## zinc-blende InP in F-43m, H on P's site, charge +2, H relaxed off the site, no free-carrier scattering, 1e20 defects/cm³, 300 K, relaxation-time approximation
PBEsol (partly with r2SCAN force constants) + T-matrix and Boltzmann transport results
remark: the same calculation in r2SCAN missed its lab check on dopants that give free carriers; the defect's scattering is probably a little low
phonon frequency (below which 50% of the heat is carried): 0.72 THz
phonon mean free path (below which 50% of the heat is carried): 450 nm

## ruthenium (0001) with 100% of its fcc hollows filled by adsorbed H, reaction HfCp(NMe2)3 → Hf(C5H5)(NMe2)2* + NMe2* (HfCp(NMe2)3 = (cyclopentadienyl)tris(dimethylamido)hafnium), 1.01 nm² surface unit cell
optB88-vdW//r2SCAN+rVV10 results
remark: not checked against measurements
reaction energy (from the separated reactants to the adsorbed products): -0.03 eV

## W(110)/a-Al2O3/W(110) stack, at interface 1
LAK results
remark: one small model of the interface; the same calculation in HSE06 failed its lab check
electron barrier from the Fermi level to the oxide's CBM: 1.20 eV

## In-Ga-Zn oxide (amorphous, 3:1:1 metal atomic ratio), In atom (bonded to 5 O and 1 H; to 5 O without the defect; 2.17 Å from the defect) at interstitial H (charge -1; as H on metal; nearest metals In at 1.8 Å, In at 2.2 Å, Ga at 2.9 Å, In at 3.0 Å and Zn at 3.7 Å)
LAK on r2SCAN geometries results
remark: such values missed their lab check, which had only other elements; a learned potential made the glass; usually not the lowest form at this charge; includes a lasting rearrangement of the glass; the sign means little, as η is near 1
quadrupole coupling C_Q of ¹¹⁵In: -292 MHz

## monoclinic hafnium oxide, complex formed by a H interstitial and a H interstitial, charge 0, atom: O with 3 Hf at 2.03 to 2.17 Å, 1.9 Å from the defect
r2SCAN ΔSCF results
remark: such values missed their lab check
core-level O 1s binding-energy shift (relative to the same site in the perfect crystal): -0.15 eV
core-level O 1s binding-energy shift (relative to the mean over O's sites in the perfect crystal): -0.39 eV
initial-state part of the O 1s shift (relative to the same site in the perfect crystal): -0.08 eV
final-state (screening) part of the O 1s shift (relative to the same site in the perfect crystal): -0.07 eV

## WC in P-6m2, free-standing 1.28 nm thick (0001) film, 9 atomic layers, both faces W-terminated, 300 K, current along [1-100]
PBEsol + non-self-consistent spin-orbit coupling on rescaled r2SCAN geometries results
remark: not checked against measurements
ballistic conductance per width (Fermi level shifted by -0.2 eV): 7.65 G₀/nm
ballistic conductance per width (Fermi level shifted by -0.1 eV): 7.41 G₀/nm
ballistic conductance per width (Fermi level shifted by +0.1 eV): 7.37 G₀/nm
ballistic conductance per width (Fermi level shifted by +0.2 eV): 7.13 G₀/nm

## gas-phase dissociative electron attachment e⁻ + Zn(vinyl)2 → Zn(vinyl) + C2H3⁻
CCSD(T)//ωB97X-D3(BJ) results
remark: not checked against measurements
thermochemical threshold energy at 0 K: 2.96 eV

## C11b molybdenum disilicide, Sn-for-Mo substitution
DFT-PBEsol results
remark: not checked against measurements
change in formation energy at a hydrostatic volume change of -1.5%: 253 meV
change in formation energy at a hydrostatic volume change of +1.5%: -256 meV
change in formation energy at -2% biaxial strain in the (001) plane: 642 meV
change in formation energy at +2% biaxial strain in the (001) plane: -814 meV
change in formation energy at -1% strain under uniaxial stress along [100]: 118 meV
change in formation energy at +1% strain under uniaxial stress along [100]: -150 meV

## the gas-phase dissociative ionization e⁻ + Ga(hfac) → Ga + hfac⁺ (rearranged) + 2 e⁻, hfac: hexafluoroacetylacetonato
B2GP-PLYP-D3(BJ)//ωB97X-D3(BJ) results
remark: not checked against measurements
thermochemical threshold energy at 0 K: 14.80 eV

## wurtzite Al0.75Sc0.25N with Ga on 8.33% of the cation sites, (0001) film at +2% biaxial strain, one quasi-random Al32Sc12Ga4N48 cell
DFT (LDA) results
remark: not checked against measurements
static permittivity perpendicular to c (at fixed strain): 9.85
static permittivity along c (at fixed strain): 14.16

## regular O atom near the a-HfO2/a-InGaZn4O7 interface, 5.5 Å into the amorphous HfO2 from interface 2, total charge +1, reaction: among the atoms of O-H, a step that breaks O-H, O-Hf, Hf-H and Hf-O and forms Ga-O, O-Hf, O-Hf, Hf-O, Hf-O, Hf-O and O-H
HISS + transition-state theory with a kT/h prefactor results
remark: one path at one site in one model; a more direct path may be much lower; an end point may not be fully relaxed; not checked against measurements
log10 of the zero-point-corrected forward rate per second (at 125 °C): 9.4
log10 of the zero-point-corrected forward rate per second (at 400 °C): 11.0
log10 of the zero-point-corrected reverse rate per second (at 125 °C): -7.6
log10 of the zero-point-corrected reverse rate per second (at 400 °C): 1.0

## Si4O5N2 with an amorphous structure, reaction Si-O + HF → Si-F + H-O of one molecule with one Si-O bond, attack on Si bonded to 3 O and 1 N, cleaving one 1.64 Å bond to O that bridges 2 Si at 94°, site chosen for low TS energy
r2SCAN+rVV10 results
remark: a learned potential made the glass
zero-point correction to the energy of the molecule beside the bond before it reacts (relative to the free gas and the empty glass): 0.07 eV
zero-point correction to the transition-state energy (relative to the free gas and the empty glass): -0.01 eV
zero-point correction to the reaction energy (from the free gas and the empty glass): 0.11 eV

## dissociation of gaseous (CH2SiH3)2 into SiH3CH2CH2 and SiH3, parent molecule: 1,4-disilabutane
PBE0-D3(BJ)//ωB97X-D3(BJ) results
remark: not checked against measurements
bond dissociation energy at 0 K: 3.35 eV

## a 3-atom Ru cluster on Si(100)-(2×1), with one NH2 and one H on each dimer, and every NH2 on the same side of the row, lowest form found, including any reaction with the surface
r2SCAN+rVV10 results
remark: may include a change of the surface itself; an atom lies within the surface; it reacts with the surface, and a lower structure may well be missing
shortest Ru-Ru distance within the cluster: 2.76 Å
shortest distance to a surface N atom: 2.24 Å
net Bader charge on the cluster: -2.87 e
net Hirshfeld spin moment on the cluster: 0.0 μB
adhesion energy against the free cluster frozen in this shape (positive if bound): 13.11 eV

## rs-MgO (16-f.u. supercell, 5 Mg replaced with Be), one SQS supercell relaxed to zero stress, P1 symmetry, apc ≤ bpc ≤ cpc, monodomain, fixed-strain response at T = 0 K
r2SCAN+rVV10 with PBEsol's Born charges and ε∞ results
remark: this method missed its lab check; r2SCAN+rVV10 misses the rise in permittivity seen in real (Be,Mg)O films
mean static permittivity: 11.4
static permittivity along a: 13.8
static permittivity along b: 9.58
static permittivity along c: 10.6

## cubic gallium phosphide, Mg-for-Ga substitution
DD-RSH-CAM + a hydrogenic model with r2SCAN's band mass results
remark: this method missed its lab check
transition level above valence band (0/-1): 0.06 eV
transition level below conduction band (0/-1): 2.25 eV
expt.: GaP (F-43m): defect level above the valence band = 60 meV, or 0.06 eV (for Mg, acceptor, Ga site, low temperature); GaP (zincblende, F-43m): defect level above the valence band = 0.0599 eV (for Mg, shallow acceptor, Ga site)

## gas-phase ligand exchange between MoO2Br2 and Si2H6 to form MoH(O)2Br and SiH3SiH2Br
CCSD(T)//ωB97X-D3(BJ) results
remark: not checked against measurements
reaction enthalpy at 298 K: 53.3 kJ/mol

## amorphous SiO2 surface with an OH density of 4.1 nm⁻², reaction Ru(tmm)(CO)3 → Ru(tmm)(CO)2* + CO (Ru(tmm)(CO)3 = tricarbonyl(trimethylenemethane)ruthenium) at a full inhibitor layer of trimethoxy(phenyl)silane (bound by SiPh(OMe)3 + H* → SiC8H11O2* + CH4O; 2.1 per nm²), less one molecule per cell,, 1.45 nm² surface unit cell
r2SCAN+rVV10 results
remark: an unconfirmed saddle; one patch of a glass that a learned potential made; the reference layer relaxed to a lower form; the slab has a lower form
Bader charge of the reacting O atom at the transition state: -1.49 e
Bader charge of the reacting Ru atom at the transition state: 0.88 e
Bader charge of the reacting C atom at the transition state: 1.16 e

## gaseous Pt(CO)2(OH2), name: aquadicarbonylplatinum
binary-encounter-Bethe (BEB) theory on Hartree-Fock orbitals with an ωB97M-V threshold results
remark: not checked against measurements; Hartree-Fock's electronic state may differ from DFT's
total electron-impact ionization cross section at 10 eV: 0.211 Å²
total electron-impact ionization cross section at 12 eV: 0.970 Å²
total electron-impact ionization cross section at 15 eV: 2.28 Å²
total electron-impact ionization cross section at 20 eV: 4.59 Å²
total electron-impact ionization cross section at 30 eV: 8.75 Å²
total electron-impact ionization cross section at 50 eV: 12.5 Å²

## two-layer vdW heterostructure stacked AbA BcB with MoSe2 beneath MoSSe (S-Mo-Se from the bottom), stacking sequence read from the bottom up, capital letters denote anions, lattice-matched by strain
HSE06-D3(BJ) on r2SCAN+rVV10 geometries results
remark: not checked against measurements
electrostatic potential step (vacuum above minus below): 650.1 mV

## gas-phase reaction ZnMe(SiMe3) → ZnMe + SiMe3
ωB97M(2)//PBE0-D3(BJ) results
bond dissociation enthalpy at 298 K: 286.4 kJ/mol

## the gas-phase reaction YCl3(SMe2) → YCl3 + Me2S
ωB97M-V//PBE0-D3(BJ) results
remark: not checked against measurements
bond dissociation enthalpy at 298 K: 120.7 kJ/mol
Gibbs energy of reaction at 298 K and 1 bar: 77 kJ/mol
Gibbs energy of reaction at 500 K and 1 bar: 44 kJ/mol
Gibbs energy of reaction at 700 K and 1 bar: 13 kJ/mol

## gas-phase reaction Al(N(CH3)2)2Cl → Al(N(CH3)2)Cl + N(CH3)2
a collision-limit estimate on ωB97M-V//PBE0-D3(BJ) with Lindemann falloff results
remark: not checked against measurements
log10 of an upper bound on the rate constant in s⁻¹ (300 °C, in 100 Pa of N2): -15.5

## H loss from BH2N(C(CH3)(NCH(CH3)2))(CH(CH3)2)* on Co(0001) to give BHN(C(CH3)(NCH(CH3)2))(CH(CH3)2)* and H*
r2SCAN+rVV10//rev-vdW-DF2 results
remark: the same calculation in rev-vdW-DF2 missed its lab check; its magnetic state may differ from rev-vdW-DF2's
activation barrier from the adsorbed reactant: 0.53 eV
energy of the transition state relative to the gas-phase reactant: -2.13 eV